Computed values

crystal & symmetry & system & functional & remark & result \\
\hline
PtAs & P-3m1 & neutral Pt vacancy, 36-atom cell & N12 & - & DOS within ~0.4 eV of EF 0.430 states/eV per atom \\
Al1 In2 Mg9 & P4/mmm & - & r²SCAN & - & DOS within ~0.4 eV of EF 0.382 states/eV per atom \\
In2 Pd9 Y1 & P4/mmm & - & SOGGA & - & DOS within ~0.4 eV of EF 0.743 states/eV per atom \\
BaNi4O8 & R-3m & Br substituting for Ni (site 2 of 2), 1 in 8 & GAM & - & DOS within ~0.4 eV of EF 0.539 states/eV per atom; spin polarisation of the electronic states near the Fermi level 17.20 %; net spin magnetisation per cell 5.213 Bohr magnetons; maximum local spin moment 1.510 Bohr magnetons \\
In3 Sc10 Te3 & P6̄2m & Sn-on-In substitution, 1 in 6 & HSE & - & DOS within ~0.4 eV of EF 0.601 states/eV per atom \\
Au7Cd3 & C2/m & - & GGA-PBEsol & - & DOS within ~0.4 eV of EF 0.285 states/eV per atom \\
Ni12 P5 & P1̄ & neutral Ni on the P site (10-fold site), 34-atom cell & HSE & - & DOS within ~0.4 eV of EF 0.351 states/eV per atom \\
Ir1 V7 & Im3̄m & - & mBEEF & doubtful: the cell isn't fully relaxed & DOS within ~0.4 eV of EF 1.161 states/eV per atom \\
Br1 Cl5 Rb2 V1 & I4mm & neutral vanadium self-interstitial, 36-atom cell & vdW-DF-cx & - & DOS within ~0.4 eV of EF 0.497 states/eV per atom; spin polarisation of the electronic states near the Fermi level 99.99 %; net spin magnetisation per cell 9 Bohr magnetons; maximum local spin moment 2.245 Bohr magnetons \\
TaSn3Te4S2Se2 & Pm & - & r²SCAN+rVV10 & - & DOS within ~0.4 eV of EF 0.282 states/eV per atom; ΔH_mix relative to TaSn₃S₆Se₂ (Pm) and TaSn₃Te₆Se₂ (Pm) 10.46 meV atom⁻¹ \\
Dy1 Ni2 P2 & I4/mmm & Y-on-Dy substitution, 1 in 5 & PBEsol+U+SOC & - & DOS within ~0.4 eV of EF 0.341 states/eV per atom; net spin magnetisation per cell 19.74 Bohr magnetons; maximum local spin moment 4.884 Bohr magnetons; maximum absolute m_orb over all atomic sites 2.830 Bohr magnetons \\
As2 P3 Ta5 & P6̄m2 & Si-on-As substitution, 1 in 6 & HSE & doubtful & DOS within ~0.4 eV of EF 0.189 states/eV per atom \\